Simulation summary

## a-InGaZnO (In:Ga:Zn = 2:1:1), O atom (bonded to 1 Ga and 2 Zn; 3.04 Å from the defect) at an O vacancy holding two H (charge +2; as one H on metal and a hydroxyl; the missing O was bonded to 2 Ga and 1 Zn; nearest metals Ga at 1.8 Å, Ga at 1.9 Å, Zn at 2.1 Å, Ga at 2.5 Å and Ga at 3.7 Å)
HSE06 on r2SCAN geometries results
remark: such values missed their lab check; a learned potential made the glass
¹⁷O QCC (C_Q): 5.61 MHz

## a-InGaZnO (In:Ga:Zn = 2:1:2), O atom (bonded to 2 In and 2 Zn at 1.99 to 2.18 Å), defect-free, quenched sample 1
DFT (r2SCAN) results
remark: such values missed their lab check; a learned potential made the glass
¹⁷O QCC (C_Q): -2.20 MHz
EFG tensor asymmetry: 0.52

## amorphous Ga2O3, O atom (bonded to 3 Ga; 2.68 Å from the defect) (the lower in coupling of 2 such) at an O vacancy holding one H (charge -1; as H on metal; the missing O was bonded to 3 Ga; nearest metals Ga at 1.6 Å, Ga at 1.6 Å, Ga at 2.1 Å, Ga at 3.3 Å and Ga at 3.4 Å)
HSE06 on r2SCAN geometries results
remark: such values missed their lab check; a learned potential made the glass; metals trap two of the electrons, and in HSE06 such forms are almost never as stable as charge +1
¹⁷O QCC (C_Q): 4.71 MHz

## a-InGaZnO (In:Ga:Zn = 3:1:2), O atom (neighbours Ga at 1.82 Å (which has 4 O), Zn at 1.92 Å (4 O), Zn at 1.94 Å (3 O); 3.19 Å from the defect) at interstitial H (charge -1; as H on metal; nearest metals Zn at 1.6 Å, In at 2.1 Å, Zn at 2.6 Å, Zn at 2.7 Å and Zn at 3.1 Å)
HSE06 on r2SCAN geometries results
remark: such values missed their lab check; a learned potential made the glass; usually not the lowest form at this charge
¹⁷O QCC (C_Q): 4.19 MHz
EFG tensor asymmetry: 0.73

## a-InGaZnO (In:Ga:Zn = 2:2:1), O atom (bonded to 1 In and 2 Zn; 3.23 Å from the defect) at interstitial H (charge -1; as a hydroxyl; nearest metals Zn at 2.4 Å, Zn at 2.5 Å, In at 2.8 Å, In at 2.9 Å and In at 2.9 Å)
HSE06 on r2SCAN geometries results
remark: such values missed their lab check; a learned potential made the glass; metals trap two of the electrons, and in HSE06 such forms are almost never as stable as charge +1; includes a lasting rearrangement of the glass
¹⁷O QCC (C_Q): 5.14 MHz

## a-InGaZnO (In:Ga:Zn = 3:2:1), O atom (bonded to 2 In, 1 Ga and 1 Zn at 1.99 to 2.26 Å), defect-free, quenched sample 1
r2SCAN with semicore states results
remark: such values missed their lab check; a learned potential made the glass
¹⁷O QCC (C_Q): 2.12 MHz

## a-InGaZnO (In:Ga:Zn = 1:3:6), O atom (bonded to 1 Ga and 3 Zn; 3.98 Å from the defect) at interstitial H (charge -1; as a hydroxyl; nearest metals Ga at 2.4 Å, Zn at 2.6 Å, In at 2.7 Å, In at 2.7 Å and Zn at 3.0 Å)
HSE06 on r2SCAN geometries results
remark: such values missed their lab check; a learned potential made the glass; metals trap two of the electrons, and in HSE06 such forms are almost never as stable as charge +1
¹⁷O QCC (C_Q): -2.34 MHz

## amorphous In-Zn-O with In:Zn = 2:1, O atom (bonded to 3 In and 1 Zn; 2.75 Å from the defect) at interstitial H (charge +1; as a hydroxyl; nearest metals Zn at 2.4 Å, In at 2.7 Å, In at 2.7 Å, Zn at 2.8 Å and In at 2.9 Å)
LAK on r2SCAN geometries results
remark: such values missed their lab check; a learned potential made the glass; includes a lasting rearrangement of the glass; the sign means little, as η is near 1
¹⁷O QCC (C_Q): 2.71 MHz

## amorphous In-Ga-Zn oxide (In:Ga:Zn = 5:1:3), O atom (bonded to 3 In; 2.99 Å from the defect) at interstitial H (charge +1; as a hydroxyl; nearest metals In at 2.5 Å, In at 2.7 Å, Zn at 2.8 Å, In at 2.9 Å and In at 3.0 Å)
LAK on r2SCAN geometries results
remark: such values missed their lab check; a learned potential made the glass; the sign means little, as η is near 1
¹⁷O QCC (C_Q): -2.73 MHz

## a-InGaZnO4 at a low density of 5.53 g/cm³, O atom (bonded to 4 In; 3.35 Å from the defect) at an O vacancy holding one H (charge -1; as H on metal; the missing O was bonded to 2 In and 1 Zn; nearest metals In at 2.0 Å, In at 2.1 Å, Zn at 2.7 Å, Zn at 3.5 Å and In at 3.6 Å)
LAK on r2SCAN geometries results
remark: such values missed their lab check; a learned potential made the glass; it may ionize in a larger cell; metals trap two of the electrons, and in HSE06 such forms are almost never as stable as charge +1
¹⁷O QCC (C_Q): 2.52 MHz

## a-InGaZnO (In:Ga:Zn = 5:1:6), O atom (bonded to 2 In and 1 Zn at 1.93 to 2.25 Å), defect-free, quenched sample 4
DFT (r2SCAN) results
remark: such values missed their lab check; a learned potential made the glass; the sign means little, as η is near 1
¹⁷O QCC (C_Q): 4.06 MHz
EFG tensor asymmetry: 0.98

## a-InGaZnO (In:Ga:Zn = 2:3:1), O atom (bonded to 1 In and 2 Ga; 2.38 Å from the defect) at interstitial H (charge -1; as H on metal; nearest metals In at 1.8 Å, Ga at 1.8 Å, Zn at 2.8 Å, Ga at 3.0 Å and In at 3.1 Å)
LAK on r2SCAN geometries results
remark: such values missed their lab check; a learned potential made the glass; usually not the lowest form at this charge
¹⁷O QCC (C_Q): 5.62 MHz

## amorphous In-Zn-O with In:Zn = 5:1, O atom (bonded to 3 In and 1 Zn at 2.05 to 2.28 Å), defect-free, quenched sample 1
r2SCAN with semicore states results
remark: such values missed their lab check; a learned potential made the glass
¹⁷O QCC (C_Q): -2.96 MHz

## amorphous In-Zn oxide (In:Zn = 1:3), O atom (bonded to 1 In and 3 Zn; 3.05 Å from the defect) at an O vacancy (charge +2; the missing O was bonded to 1 In and 3 Zn; nearest metals Zn at 1.9 Å, In at 2.6 Å, Zn at 2.7 Å, Zn at 2.7 Å and Zn at 3.1 Å)
HSE06 on r2SCAN geometries results
remark: such values missed their lab check; a learned potential made the glass
¹⁷O QCC (C_Q): -2.10 MHz

## a-InGaZnO (In:Ga:Zn = 4:2:3), O atom (bonded to 3 In and 1 Zn; 2.90 Å from the defect) at an O vacancy holding one H (charge +1; as H on metal; the missing O was bonded to 1 In, 1 Ga and 2 Zn; nearest metals Zn at 1.8 Å, Zn at 2.1 Å, In at 2.5 Å, Ga at 2.9 Å and Zn at 3.4 Å)
HSE06 on r2SCAN geometries results
remark: such values missed their lab check; a learned potential made the glass
¹⁷O QCC (C_Q): 3.26 MHz

## amorphous In-Zn-O with In:Zn = 1:1, O atom (bonded to 4 In; 2.48 Å from the defect) at an O vacancy holding two H (charge +2; as one H on metal and a hydroxyl; the missing O was bonded to 4 In; nearest metals In at 1.9 Å, In at 2.2 Å, In at 2.3 Å, In at 2.3 Å and Zn at 3.5 Å)
LAK on r2SCAN geometries results
remark: such values missed their lab check; a learned potential made the glass
¹⁷O QCC (C_Q): -1.77 MHz

## a-InGaZnO (In:Ga:Zn = 1:4:1), O atom (bonded to 2 In and 1 Ga at 1.83 to 2.09 Å), defect-free, quenched sample 2
DFT (r2SCAN) results
remark: such values missed their lab check; a learned potential made the glass
¹⁷O QCC (C_Q): 5.28 MHz
EFG tensor asymmetry: 0.33

## a-InGaZnO (In:Ga:Zn = 3:1:1), O atom (bonded to 2 In, 1 Ga and 1 Zn; 3.69 Å from the defect) at interstitial H (charge -1; as a hydroxyl; nearest metals Zn at 2.3 Å, Zn at 2.4 Å, Ga at 2.5 Å, Ga at 2.6 Å and In at 2.6 Å)
LAK on r2SCAN geometries results
remark: such values missed their lab check; a learned potential made the glass; it may ionize in a larger cell; metals trap two of the electrons, and in HSE06 such forms are almost never as stable as charge +1
¹⁷O QCC (C_Q): 3.01 MHz

## a-InGaZnO (In:Ga:Zn = 1:3:2), O atom (bonded to 1 In and 2 Ga; 3.36 Å from the defect) at an O vacancy holding one H (charge -1; as H on metal; the missing O was bonded to 3 Ga; nearest metals Ga at 1.4 Å, In at 2.1 Å, Zn at 2.4 Å, Ga at 3.3 Å and Ga at 3.4 Å)
HSE06 on r2SCAN geometries results
remark: such values missed their lab check; a learned potential made the glass; metals trap two of the electrons, and in HSE06 such forms are almost never as stable as charge +1
¹⁷O QCC (C_Q): 5.78 MHz

## amorphous In-Zn-O with In:Zn = 1:5, O atom (bonded to 1 In and 3 Zn; 2.88 Å from the defect) at interstitial H (charge +1; as a hydroxyl; nearest metals Zn at 2.5 Å, Zn at 2.5 Å, Zn at 2.5 Å, Zn at 2.6 Å and Zn at 2.7 Å)
HSE06 on r2SCAN geometries results
remark: such values missed their lab check; a learned potential made the glass
¹⁷O QCC (C_Q): 6.15 MHz

## amorphous In-Ga-O with In:Ga = 3:1, O atom (bonded to 2 In and 1 Ga; 2.89 Å from the defect) at an O vacancy holding two H (charge +2; as one H on metal and a hydroxyl; the missing O was bonded to 1 In and 2 Ga; nearest metals In at 1.8 Å, Ga at 1.8 Å, Ga at 2.7 Å, Ga at 2.9 Å and Ga at 3.5 Å)
HSE06 on r2SCAN geometries results
remark: such values missed their lab check; a learned potential made the glass
¹⁷O QCC (C_Q): -5.30 MHz